{"formula": "Ir4Ba3Ge16", "sg": "Fmmm", "xc": "r²SCAN", "a [Å]": 9.281, "b [Å]": 9.281, "unit cell dimension c [Å]": 22.32}
{"formula": "Mg6SSe5", "sg": "C2/m", "case": "Sb substituting for S (Sb_S), 1 in 4", "xc": "r²SCAN", "a [Å]": 6.704, "b [Å]": 11.53, "unit cell dimension c [Å]": 6.705, "average distance from the impurity site to the 6 nearest atoms [Å]": 2.858, "volumetric strain based on volume per atom [%]": 2.046}
{"formula": "GaAg2Y3", "sg": "C2/m", "xc": "r²SCAN", "a [Å]": 8.838, "b [Å]": 5.111, "unit cell dimension c [Å]": 6.257, "ρ [g/cm3]": 6.488, "⟨d_NN⟩ [Å]": 3.118, "average distance from Ga to its 14 nearest neighbors [Å]": 3.336}
{"formula": "In8Te3Se4S", "sg": "P3m1", "case": "Bi substituting for Se (Bi_Se) (site 3 of 4), 1 in 12", "xc": "r2SCAN+D3(BJ)", "a [Å]": 4.151, "unit cell dimension c [Å]": 34.08, "average distance from the impurity site to the 3 nearest atoms [Å]": 2.841, "volumetric strain based on volume per atom [%]": 0.730}
{"formula": "InHf3N2", "sg": "P6_3/mmc", "case": "Cd substituting for In (Cd_In), 1 in 6", "xc": "r²SCAN", "a [Å]": 3.203, "unit cell dimension c [Å]": 20.24, "average distance from the impurity site to the 12 nearest atoms [Å]": 3.141, "volumetric strain based on volume per atom [%]": 0.044}
{"formula": "CuAuNi2N", "sg": "P4/mmm", "xc": "r²SCAN", "a [Å]": 3.778, "unit cell dimension c [Å]": 3.938, "ρ [g/cm3]": 11.58, "⟨d_NN⟩ [Å]": 2.062, "average distance from Ni to its 2 nearest neighbors [Å]": 1.889}
{"formula": "UV2", "sg": "Fd-3m", "case": "Lu substituting for U, 1 in 8", "xc": "r²SCAN", "a [Å]": 7.297, "average distance from the impurity site to the 16 nearest atoms [Å]": 3.086, "volumetric strain based on volume per atom [%]": 1.270}
{"formula": "LuYLa2O6", "sg": "P2_1/c", "case": "Eu substituting for La (Eu_La), 1 in 8", "xc": "PBEsol", "a [Å]": 5.796, "b [Å]": 6.002, "unit cell dimension c [Å]": 10.18, "average distance from the impurity site to the 6 nearest atoms [Å]": 2.448, "volumetric strain based on volume per atom [%]": -0.551}
{"formula": "ScZr4TiSi4", "sg": "P4/m", "case": "Ge substituting for Si, 1 in 16", "xc": "r²SCAN", "a [Å]": 6.979, "unit cell dimension c [Å]": 3.755, "average distance from the impurity site to the 9 nearest atoms [Å]": 2.770, "volumetric strain based on volume per atom [%]": 0.264}
{"formula": "Al2Ti8C3N3", "sg": "P-3m1", "case": "Ga substituting for Al (Ga_Al), 25% Ga", "xc": "r²SCAN", "a [Å]": 3.034, "unit cell dimension c [Å]": 23.34, "average distance from the impurity site to the 12 nearest atoms [Å]": 2.917, "volumetric strain based on volume per atom [%]": -0.222}
{"formula": "δ-Ni2Al3", "observed": "a = 4.036, c = 4.9 Å (Ni2Al3 type)", "xc": "PBEsol", "a [Å]": 3.993, "unit cell dimension c [Å]": 4.883}
{"formula": "ordered ZnSe0.75Te0.25", "sg": "Pmm2", "case": "Br substituting for Te (Br_Te), 1 in 4", "xc": "r2SCAN+D3(BJ)", "a [Å]": 4.189, "b [Å]": 8.468, "unit cell dimension c [Å]": 5.245, "average distance from the impurity site to the 4 nearest atoms [Å]": 2.688, "volumetric strain based on volume per atom [%]": -1.440}
{"formula": "TiHfS3Se", "sg": "P1", "xc": "rev-vdW-DF2", "a [Å]": 3.540, "b [Å]": 6.133, "unit cell dimension c [Å]": 6.804, "ρ [g/cm3]": 5.266, "⟨d_NN⟩ [Å]": 2.477, "average distance from S to its 3 nearest neighbors [Å]": 2.486}
{"formula": "cotunnite HfO2", "sg": "Pnma", "case": "Mo substituting for Hf, 1 in 8", "xc": "r²SCAN", "a [Å]": 5.521, "b [Å]": 3.321, "unit cell dimension c [Å]": 6.507, "average distance from the impurity site to the 9 nearest atoms [Å]": 2.311, "volumetric strain based on volume per atom [%]": 0.331}
{"formula": "trigonal lithium niobate", "case": "In substituting for Nb (In_Nb), 1 in 8", "xc": "HSE06", "a [Å]": 5.139, "unit cell dimension c [Å]": 14.07, "average distance from the impurity site to the 6 nearest atoms [Å]": 2.121, "volumetric strain based on volume per atom [%]": 1.871}
{"formula": "Hf3Pt2NiAl3", "sg": "P31m", "xc": "r²SCAN", "a [Å]": 7.049, "unit cell dimension c [Å]": 3.504}
{"formula": "Mo2V2S3Se5", "sg": "Pm", "case": "Nb substituting for Mo (next to 4 S and 2 Se), 1 in 4", "xc": "r2SCAN+rVV10", "a [Å]": 5.709, "b [Å]": 3.281, "unit cell dimension c [Å]": 12.61, "average distance from the impurity site to the 6 nearest atoms [Å]": 2.492, "volumetric strain based on volume per atom [%]": 1.978}
{"formula": "NiCo2Fe", "sg": "R3m", "xc": "PBEsol", "a [Å]": 2.460, "unit cell dimension c [Å]": 24.25}
{"formula": "TiMo3", "sg": "Immm", "xc": "r²SCAN", "a [Å]": 3.159, "b [Å]": 4.418, "unit cell dimension c [Å]": 8.954, "ρ [g/cm3]": 8.923, "⟨d_NN⟩ [Å]": 2.695, "average distance from Ti to its 14 nearest neighbors [Å]": 2.910}
{"formula": "Zn7Nb6", "sg": "R-3m", "case": "Ga substituting for Zn (Ga_Zn) (6-fold site), 1 in 28", "xc": "r²SCAN", "a [Å]": 5.047, "unit cell dimension c [Å]": 27.31, "average distance from the impurity site to the 6 nearest atoms [Å]": 2.563, "volumetric strain based on volume per atom [%]": 0.064}
{"formula": "TiW2Si2C5", "sg": "P3m1", "case": "Ga substituting for Si (Ga_Si) (site 2 of 2), 1 in 8", "xc": "r²SCAN", "a [Å]": 3.164, "unit cell dimension c [Å]": 13.88, "average distance from the impurity site to the 4 nearest atoms [Å]": 2.057, "volumetric strain based on volume per atom [%]": 1.058}
{"formula": "Pt3SnS3Se5", "sg": "Pm", "xc": "r2SCAN+D3(BJ)", "a [Å]": 6.364, "b [Å]": 3.680, "unit cell dimension c [Å]": 11.11}
{"formula": "nickel trialuminide", "sg": "Pnma", "case": "Ag substituting for Ni (Ag_Ni), 1 in 8", "xc": "r²SCAN", "a [Å]": 6.622, "b [Å]": 7.384, "unit cell dimension c [Å]": 4.808, "average distance from the impurity site to the 9 nearest atoms [Å]": 2.612, "volumetric strain based on volume per atom [%]": 2.619}
{"formula": "PbCd7S8", "sg": "Amm2", "xc": "r²SCAN", "a [Å]": 8.453, "b [Å]": 8.437, "unit cell dimension c [Å]": 11.90}
{"formula": "MgCaSb", "sg": "I4/mmm", "xc": "r²SCAN", "a [Å]": 4.459, "unit cell dimension c [Å]": 16.12}
{"formula": "V2Mo2Ge3Si5", "sg": "Amm2", "case": "Mn substituting for V (next to 3 Ge and 7 Si), 1 in 6", "xc": "r²SCAN", "a [Å]": 9.074, "b [Å]": 4.542, "unit cell dimension c [Å]": 7.890, "average distance from the impurity site to the 10 nearest atoms [Å]": 2.603, "volumetric strain based on volume per atom [%]": -0.755}
{"formula": "MgGe2SnSe4", "sg": "Cmmm", "xc": "r²SCAN", "a [Å]": 8.087, "b [Å]": 11.41, "unit cell dimension c [Å]": 4.025, "ρ [g/cm3]": 5.404, "⟨d_NN⟩ [Å]": 2.799, "average distance from Ge to its 6 nearest neighbors [Å]": 2.855}
{"formula": "Cr3Si-type PtTi3", "case": "Zn substituting for Ti (Zn_Ti), 1 in 24", "xc": "r²SCAN", "a [Å]": 5.015, "average distance from the impurity site to the 14 nearest atoms [Å]": 2.911, "volumetric strain based on volume per atom [%]": -0.445}
{"formula": "Y3SbO7", "sg": "Cmcm", "case": "As substituting for Sb, 1 in 4", "xc": "HSE06", "a [Å]": 7.374, "b [Å]": 10.41, "unit cell dimension c [Å]": 7.396, "average distance from the impurity site to the 6 nearest atoms [Å]": 1.845, "volumetric strain based on volume per atom [%]": -1.639}
{"formula": "ordered Pt2Ge0.2Si0.8", "sg": "C2/m", "case": "Cu substituting for Pt (Cu_Pt) (next to 1 Ge, 6 Pt and 3 Si), 5% Cu", "xc": "r²SCAN", "a [Å]": 20.60, "b [Å]": 5.557, "unit cell dimension c [Å]": 4.119, "average distance from the impurity site to the 10 nearest atoms [Å]": 2.698, "volumetric strain based on volume per atom [%]": -0.325}
{"formula": "CuBaPS4", "sg": "I-4", "xc": "HSE06", "a [Å]": 6.807, "unit cell dimension c [Å]": 8.114, "ρ [g/cm3]": 3.181, "⟨d_NN⟩ [Å]": 2.244, "separation of the closest pair of atoms [Å]": 2.056}
{"formula": "Sr2IrPt3Ga4", "sg": "P-4m2", "xc": "r²SCAN", "a [Å]": 4.321, "unit cell dimension c [Å]": 10.40}